compound & symmetry & system & functional & remark & E_f [eV] \\
\hline
Ga6N5As & Cm, monoclinic & neutral N vacancy (VN) (site 3 of 5), 24-atom cell, from the pure elements & r²SCAN+SOC & doubtful: it includes the strain energy of another functional's geometry & 3.2 \\